{"formula": "Ni3CoSi4", "sg": "Pm", "xc": "r²SCAN", "modulus of rigidity (G) [GPa]": 92, "modulus of elasticity [GPa]": 237}
{"formula": "Heusler Co2TiAl", "sg": "Fm-3m", "xc": "GGA-PBEsol", "modulus of rigidity (G) [GPa]": 105, "modulus of elasticity [GPa]": 269}
{"formula": "MoIn3O6", "sg": "P1", "xc": "r2SCAN+U", "modulus of rigidity (G) [GPa]": 42, "modulus of elasticity [GPa]": 116}
{"formula": "Ca2TaCrC2N2", "sg": "P63/mmc", "xc": "r²SCAN", "modulus of rigidity (G) [GPa]": 127, "modulus of elasticity [GPa]": 308}
{"formula": "FeMo2B2", "sg": "P4/mbm", "xc": "r²SCAN", "modulus of rigidity (G) [GPa]": 187, "modulus of elasticity [GPa]": 461}
{"formula": "Ni5O6", "sg": "C2/m", "xc": "r2SCAN+U", "modulus of rigidity (G) [GPa]": 90, "modulus of elasticity [GPa]": 228}
{"formula": "OsAlSr2O6", "sg": "Fm-3m", "xc": "r²SCAN", "modulus of rigidity (G) [GPa]": 108, "modulus of elasticity [GPa]": 272}
{"formula": "TiY10B16O3", "sg": "P-3m1", "xc": "r²SCAN", "modulus of rigidity (G) [GPa]": 150, "modulus of elasticity [GPa]": 349}